First-principles data

[EAM (force field)] Ti2CuAl3 [P63/mmc] (remark: doubtful: it relaxed to a cell whose proportions differ from the given one's by over 8%): G_Hill = 21.49 GPa, E_VRH = 58.54 GPa, C11 = 101.4 GPa, C12 = 52.13 GPa, C13 = 57.57 GPa, C33 = 100.2 GPa